First-principles data

Crystal	Space group	System	Method	Remark	Result
a parallel bilayer of H-MoTe2 sliding from AbA BcB to AbA CaC stacking	-	under a vertical pressure of 2 GPa, sites lettered from the bottom, anions in capitals	optB86b-vdW	not checked against measurements; sensitive to the choice of valence shells	energy of a shear domain wall (Frenkel-Kontorova model) 1.241 eV/nm; energy of a tensile domain wall (Frenkel-Kontorova model) 1.988 eV/nm; width of a tensile domain wall (Frenkel-Kontorova model) 3.86 nm
amorphous InGaZnO₄ quenched at 3 K/ps	-	O atom (neighbours Ga at 1.80 Å (which has 4 O), Zn at 1.91 Å (4 O), In at 2.21 Å (5 O); 3.5 Å from the defect) at an O vacancy holding one H (charge -1; as H on metal; the missing O was bonded to 2 In and 1 Ga; nearest metals Ga at 1.5 Å, In at 1.8 Å, In at 2.3 Å, Zn at 3.1 Å and Zn at 3.2 Å)	HSE06 ΔSCF on r2SCAN geometries	not checked against measurements; a learned potential made the glass; it may ionize in a larger cell; metals trap two of the electrons, and in HSE06 such forms are almost never as stable as charge +1; without the cell's charged background, about 0.2 eV higher per unit of positive charge	core-level O 1s binding-energy shift (relative to its element's mean in the defect-free film) -0.35 eV
bare TiN(100)	-	inhibitor layer of trichloro(propyl)silane (bound by Si(nPr)Cl3 → SiC3H7Cl2* + Cl*), 1.78 nm² cell	optB88-vdW//r2SCAN+rVV10	r2SCAN+rVV10 missed its lab check on layers' densities and losses; its electronic state is in doubt	reaction energy per added molecule (from 0 to 0.6 per nm²) -2.46 eV; reaction energy per added molecule (from 0.6 to 1.1 per nm²) -2.42 eV; reaction energy per added molecule (from 1.1 to 1.7 per nm²) -2.27 eV; reaction energy per added molecule (from 1.7 to 2.2 per nm²) -1.59 eV
CF2 adsorbed on Si(110), with one H on each top Si atom	-	coverage 0.80 per nm², intact	r2SCAN+rVV10	at best metastable, as a reacted form is lower in r2SCAN+rVV10; a bond of the surface opens	shortest bond from adsorbate C to surface Si 1.78 Å; largest change in C-F bond length on adsorption 0.020 Å
gas-phase dissociation GeH3(iPr) → GeH3 + iPr	-	-	CCSD(T)//ωB97X-D3(BJ)	not checked against measurements	bond dissociation energy at 0 K 3.08 eV
(0001) face of ruthenium with 25% of its hcp hollows filled by oxygen in a 2×2 superstructure	-	surface Ru atom (bonded to 9 Ru, and to Cl of the adsorbate; 1.2 Å below the adsorbate-free surface's top heavy atom; one of 3 alike) beside reacted WOCl4 (split into Cl3OW (on O and Ru) and Cl (on Ru)), 0.99 nm⁻² coverage	r2SCAN on r2SCAN+rVV10 geometries	other products may be lower	Bader charge of Ru (ground state) 0.12 e; Bader charge of Ru (with the core hole, counting its charge) -0.18 e
elementary step CH₃CH* + O* → CH₂CH* + OH* on Ir(111)	-	-	r2SCAN+rVV10//rev-vdW-DF2	not checked against measurements	reaction energy (each species adsorbed separately) -0.09 eV
gas-phase reaction AlH2(NiPr2) → AlH3 + iPrN=CMe2	-	-	ωB97M(2)//PBE0-D3(BJ)	not checked against measurements	reaction enthalpy at 298 K 160.0 kJ/mol
clean (110) facet of Mo	-	tricarbonyl(trimethylenemethane)ruthenium adsorbed on a full inhibitor layer of aniline (bound by aniline → C6H6N* + ½ H2; 2.6 per nm²), 1.54 nm² supercell	transition-state theory on r2SCAN+rVV10	not checked against measurements; with estimated vibrations	log10 of the rate constant of molecular desorption in s⁻¹ (150 °C) 12.4
CH₃CHC(O)CHCHCHC on Rh(111)	-	-	rev-vdW-DF2	-	shortest bond from adsorbate C to surface Rh 1.96 Å; shortest bond from adsorbate O to surface Rh 2.09 Å; longest C-C bond length within the adsorbate 1.51 Å; C-O bond length within the adsorbate 1.31 Å
the gas-phase reaction Si(CH3)3(OCH(CH2N(CH3)2)(CH3)) → CH3N(CH3)CH2C(CH3)O + SiH(CH3)3	-	-	ωB97M(2)//PBE0-D3(BJ)	not checked against measurements	reaction enthalpy at 298 K 159.4 kJ/mol
GaCaN	No. 129	after r2SCAN structural relaxation	HSE06 + Boltzmann transport with a constant mean free path	the same calculation in r2SCAN missed its lab check; so anisotropic that a polycrystal's value can lie far from the mean	ordinary weak-field Hall coefficient at 295 K (negative if electron-like) (field along a) -8.43 ×10⁻¹⁰ m³/C; ordinary weak-field Hall coefficient at 295 K (negative if electron-like) (field along c) -1.55 ×10⁻¹⁰ m³/C; ordinary weak-field Hall coefficient at 295 K (negative if electron-like) (averaged over directions) -6.14 ×10⁻¹⁰ m³/C
polar orthorhombic (Pca21) ZrO2 with Ca on 3.12% of the cation sites and compensating vacancies on 1.56% of the O sites	-	(001) film at -3% biaxial strain, one quasi-random Zr31CaO63 cell, uniform polarization reversal through the tetragonal structure	r2SCAN	the same calculation in r2SCAN+rVV10 missed its lab check; real films switch at far lower fields	intrinsic coercive field from the path's steepest slope (forward) 8.3 MV/cm; intrinsic coercive field from the path's steepest slope (backward) 6.7 MV/cm
I41/amd TiO₂ (anatase) as a freestanding (101) slab 4 cation layers thick	-	oxygen added in peroxide form, 2 O per side in a 39 Å² (2×1) cell	r2SCAN on r2SCAN+rVV10 geometries	not checked against measurements; these methods wrongly put other TiO2 phases below rutile	energy relative to the bulk rutile (P42/mnm) phase and free O2 at 0 K 347.2 meV per cation; energy of the crystal that it was cut from relative to the bulk rutile (P42/mnm) phase -42.5 meV per cation
β-Si3N4(0001) with 6.0 NH2 and 6.0 NH per nm²	-	band of the N-H stretch of weakly hydrogen-bonded NH bonded to two Si (mixed with the N-H stretch of hydrogen-bonded NH bonded to two Si; one mode per cell) at the reacting site after the step Mo(CO)6 → Mo(CO)5* + CO, 1.5 nm² cell	r2SCAN+rVV10	such values missed their lab check in r2SCAN+rVV10; the product may have lower forms	harmonic wavenumber 3467 cm-1; harmonic wavenumber with D in place of H 2532 cm-1
subsurface interstitial H under the Al-terminated Al3Ti(110) surface	-	1.4 H atoms/nm², most stable site up to 2.15 Å deep	BEEF-vdW on rescaled rev-vdW-DF2 geometries	the same calculation in rev-vdW-DF2 missed its lab check on pure metals	absorption energy (H taken from gaseous ½ H2, negative if exothermic) 0.31 eV; energy relative to H on the surface 0.32 eV